LAK on r2SCAN geometries run on In2O3 (amorphous), In atom (bonded to 6 O; 3.24 Å from the defect) at two interstitial H from a split H2 (charge 0; as one H on metal and a hydroxyl; the metals nearest to either H are In at 1.9 Å, In at 2.1 Å, In at 2.6 Å, In at 2.6 Å and In at 3.1 Å) (remark: such values missed their lab check, which had only other elements; a learned potential made the glass; includes a lasting rearrangement of the glass; the sign means little, as η is near 1) finished: ¹¹⁵In NMR quadrupolar coupling parameter C_Q = 146 MHz
DFT-r2SCAN run on amorphous In-Zn oxide (In:Zn = 1:3), In atom (bonded to 5 O; 3.27 Å from the defect) at an O vacancy (charge 0; the missing O was bonded to 1 In and 3 Zn; nearest metals In at 1.7 Å, Zn at 1.8 Å, Zn at 2.1 Å, Zn at 2.5 Å and In at 3.3 Å) (remark: such values missed their lab check, which had only other elements; a learned potential made the glass; it may ionize in a larger cell) finished: ¹¹⁵In NMR quadrupolar coupling parameter C_Q = 293 MHz, EFG tensor asymmetry = 0.51
DFT-r2SCAN run on amorphous indium gallium oxide with an atomic In:Ga ratio of 1:1, In atom (bonded to 6 O; 3.84 Å from the defect) at an O vacancy holding one H (charge +1; as H on metal; the missing O was bonded to 3 In and 1 Ga; nearest metals Ga at 1.9 Å, In at 2.3 Å, In at 2.6 Å, In at 2.7 Å and Ga at 3.6 Å) (remark: such values missed their lab check, which had only other elements; a learned potential made the glass) finished: ¹¹⁵In NMR quadrupolar coupling parameter C_Q = 220 MHz, EFG tensor asymmetry = 0.46
DFT-r2SCAN run on amorphous In-Ga-Zn oxide (In:Ga:Zn = 3:2:1), In atom (with a share of the trapped electrons; neighbours O at 2.16, 2.18, 2.22, 2.33 and 2.50 Å; nearest metal In at 2.90 Å; 1.94 Å from the defect) at an O vacancy (charge 0; the missing O was bonded to 3 In; nearest metals In at 1.9 Å, In at 1.9 Å, In at 2.5 Å, In at 3.0 Å and Ga at 3.4 Å) (remark: such values missed their lab check, which had only other elements; a learned potential made the glass) finished: ¹¹⁵In NMR quadrupolar coupling parameter C_Q = -207 MHz, EFG tensor asymmetry = 0.65
HSE06 on r2SCAN geometries run on amorphous In-Ga-Zn oxide (In:Ga:Zn = 5:1:6), In atom (bonded to 5 O; 3.92 Å from the defect) at interstitial H (charge +1; as a hydroxyl; nearest metals Zn at 2.4 Å, Zn at 2.4 Å, In at 2.6 Å, Ga at 2.7 Å and In at 2.9 Å) (remark: such values missed their lab check, which had only other elements; a learned potential made the glass) finished: ¹¹⁵In NMR quadrupolar coupling parameter C_Q = -170 MHz
DFT-r2SCAN run on amorphous In-Ga oxide (In:Ga = 2:1), In atom (bonded to 6 O; 2.51 Å from the defect) at interstitial H (charge +1; as a hydroxyl; nearest metals In at 2.5 Å, In at 2.5 Å, In at 2.6 Å, In at 2.9 Å and Ga at 3.0 Å) (remark: such values missed their lab check, which had only other elements; a learned potential made the glass) finished: ¹¹⁵In NMR quadrupolar coupling parameter C_Q = -73 MHz, EFG tensor asymmetry = 0.78
LAK on r2SCAN geometries run on amorphous indium zinc oxide with an atomic In:Zn ratio of 2:1, In atom (neighbours O at 2.08, 2.10, 2.21, 2.22, 2.30 and 2.33 Å; nearest metal Zn at 2.97 Å; 2.53 Å from the defect) at an O vacancy (charge +2; the missing O was bonded to 3 In and 1 Zn; nearest metals In at 2.0 Å, Zn at 2.4 Å, In at 2.5 Å, In at 2.6 Å and Zn at 3.2 Å) (remark: such values missed their lab check, which had only other elements; a learned potential made the glass; the sign means little, as η is near 1) finished: ¹¹⁵In NMR quadrupolar coupling parameter C_Q = 176 MHz, EFG tensor asymmetry = 0.99
DFT-r2SCAN run on a-InGaZnO (In:Ga:Zn = 3:1:1), In atom (bonded to 5 O; to 6 O without the defect; 2.79 Å from the defect) at an O vacancy (charge 0; the missing O was bonded to 4 In; nearest metals In at 1.8 Å, In at 1.9 Å, In at 2.3 Å, In at 2.8 Å and Zn at 3.8 Å) (remark: such values missed their lab check, which had only other elements; a learned potential made the glass; the structure isn't a minimum in HSE06; includes a lasting rearrangement of the glass) finished: ¹¹⁵In NMR quadrupolar coupling parameter C_Q = 361 MHz, EFG tensor asymmetry = 0.47
DFT-r2SCAN run on InGaZnO4 (amorphous, quench rate = 3 K/ps), In atom (bonded to 6 O; 3.87 Å from the defect) at an O vacancy with one H 2.3 Å away (charge -1; as H on metal; the missing O was bonded to 2 In and 1 Ga; the metals nearest to the vacant site are Ga at 1.4 Å, In at 1.8 Å, In at 2.2 Å, Ga at 3.3 Å and Zn at 3.5 Å) (remark: such values missed their lab check, which had only other elements; a learned potential made the glass; metals trap two of the electrons, and in HSE06 such forms are almost never as stable as charge +1) finished: ¹¹⁵In NMR quadrupolar coupling parameter C_Q = 123 MHz, EFG tensor asymmetry = 0.70
DFT-r2SCAN run on amorphous indium gallium oxide with an atomic In:Ga ratio of 1:2, In atom (bonded to 6 O; to 5 O without the defect; 3.37 Å from the defect) at an O vacancy (charge +2; the missing O was bonded to 3 Ga; nearest metals Ga at 2.1 Å, Ga at 2.4 Å, Ga at 2.5 Å, In at 3.2 Å and Ga at 3.3 Å) (remark: such values missed their lab check, which had only other elements; a learned potential made the glass) finished: ¹¹⁵In NMR quadrupolar coupling parameter C_Q = -114 MHz, EFG tensor asymmetry = 0.88
DFT-r2SCAN run on a-InGaZnO (In:Ga:Zn = 1:4:1), In atom (bonded to 5 O; to 6 O without the defect; 2.77 Å from the defect) at an O vacancy (charge +2; the missing O was bonded to 1 In, 1 Ga and 1 Zn; nearest metals Ga at 2.0 Å, Zn at 2.3 Å, In at 2.8 Å, Ga at 3.1 Å and Zn at 3.1 Å) (remark: such values missed their lab check, which had only other elements; a learned potential made the glass; includes a lasting rearrangement of the glass) finished: ¹¹⁵In NMR quadrupolar coupling parameter C_Q = 147 MHz, EFG tensor asymmetry = 0.47
HSE06 on r2SCAN geometries run on amorphous In-Ga oxide (In:Ga = 3:1), In atom (bonded to 6 O; 2.61 Å from the defect) at interstitial H (charge +1; as a hydroxyl; nearest metals Ga at 2.4 Å, In at 2.6 Å, In at 2.7 Å, In at 2.9 Å and In at 3.1 Å) (remark: such values missed their lab check, which had only other elements; a learned potential made the glass) finished: ¹¹⁵In NMR quadrupolar coupling parameter C_Q = 76 MHz
LAK on r2SCAN geometries run on a-InGaZnO (In:Ga:Zn = 2:1:1), In atom (bonded to 6 O; 3.88 Å from the defect) at an O vacancy holding one H (charge -1; as H on metal; the missing O was bonded to 2 In and 1 Ga; nearest metals In at 2.0 Å, In at 2.1 Å, Ga at 2.1 Å, Zn at 2.7 Å and Zn at 3.2 Å) (remark: such values missed their lab check, which had only other elements; a learned potential made the glass; it may ionize in a larger cell; metals trap two of the electrons, and in HSE06 such forms are almost never as stable as charge +1) finished: ¹¹⁵In NMR quadrupolar coupling parameter C_Q = -196 MHz
LAK on r2SCAN geometries run on a-InGaZnO (In:Ga:Zn = 10:1:1), In atom (neighbours O at 2.19, 2.23, 2.23, 2.29 and 2.42 Å; H at 1.78 Å; nearest metal Zn at 2.94 Å; 1.78 Å from the defect) at an O vacancy holding one H (charge -1; as H on metal; the missing O was bonded to 4 In; nearest metals In at 1.7 Å, In at 1.9 Å, In at 2.6 Å, In at 2.6 Å and In at 4.0 Å) (remark: such values missed their lab check, which had only other elements; a learned potential made the glass; it may ionize in a larger cell; metals trap two of the electrons, and in HSE06 such forms are almost never as stable as charge +1) finished: ¹¹⁵In NMR quadrupolar coupling parameter C_Q = -295 MHz, EFG tensor asymmetry = 0.25
LAK on r2SCAN geometries run on a-InGaZnO (In:Ga:Zn = 4:1:1), In atom (bonded to 6 O at 2.10 to 2.28 Å), no defects, quench #7 (remark: such values missed their lab check, which had only other elements; a learned potential made the glass) finished: ¹¹⁵In NMR quadrupolar coupling parameter C_Q = -246 MHz
DFT-r2SCAN run on amorphous In-Zn oxide (In:Zn = 1:5), In atom (bonded to 5 O; 2.59 Å from the defect) at interstitial H (charge -1; as a hydroxyl; nearest metals Zn at 2.3 Å, Zn at 2.3 Å, Zn at 2.5 Å, Zn at 2.5 Å and In at 2.6 Å) (remark: such values missed their lab check, which had only other elements; a learned potential made the glass; it may ionize in a larger cell; metals trap two of the electrons, and in HSE06 such forms are almost never as stable as charge +1) finished: ¹¹⁵In NMR quadrupolar coupling parameter C_Q = -279 MHz, EFG tensor asymmetry = 0.40